We ran HSE on Ca2VO3 [Immm] (+0.8% uniaxial strain along [010]) and found that its a is 3.263 Å, its length of lattice vector b is 4.672 Å, its c is 9.752 Å, its volumetric mass density is 4.001 g cm⁻³, its mean nearest-neighbour (NN) spacing is 2.256 Å and its shortest O–neighbor distance in the first coordination shell is 2.216 Å.
When In1 Nd1 O1 Se2 [#129] (at 3 GPa) is calculated with GGA-PBEsol, the a is 3.947 Å, the c is 12.94 Å, the volumetric mass density is 7.131 g cm⁻³, the mean nearest-neighbour (NN) spacing is 2.476 Å, the shortest O–neighbor distance in the first coordination shell is 2.296 Å and the largest O–ligand distance in the first coordination shell is 2.296 Å.
When Ge1 Hg1 S1 [#156] is calculated with GGA-PBEsol (remark: doubtful), the a is 3.670 Å and the c is 5.663 Å.
We ran HSE on Cd1 Hg1 Mg2 Te4 [#156] and found that its a is 4.610 Å, its c is 15.03 Å, its volumetric mass density is 5.234 g cm⁻³ and its mean nearest-neighbour (NN) spacing is 2.817 Å.